transition-state theory on RPBE//r²SCAN+rVV10 predicts that the reaction O-Ge(OMe)3* + H2O → O-Ge(OH)(OMe)2* + MeOH (co-reactant's ligand exchange; following O-H* + Ge(OMe)4 → O-Ge(OMe)3* + MeOH; the grafted Ge is bonded to one O of the surface) on α-cristobalite SiO2(101) with 4.9 single silanols per nm² (1.63 nm² cell) (remark: r2SCAN+rVV10 missed its lab check on barriers; a higher saddle may lie on the way; this method's largest rise lies between other states) has a log10 of the barrier-crossing rate in s⁻¹ per vacant site from the gas phase at 100 °C and 1 Torr of -5.0, a log10 of the barrier-crossing rate in s⁻¹ per vacant site from the gas phase at 200 °C and 1 Torr of -3.5, a log10 of the barrier-crossing rate in s⁻¹ per vacant site from the gas phase at 300 °C and 1 Torr of -2.5, a log10 of the barrier-crossing rate in s⁻¹ per vacant site from the gas phase at 400 °C and 1 Torr of -1.8, a log_10 k(100 °C) for barrier crossing by the adsorbed reactant (k in s⁻¹) of 1.7 and a log_10 k(200 °C) for barrier crossing by the adsorbed reactant (k in s⁻¹) of 4.1.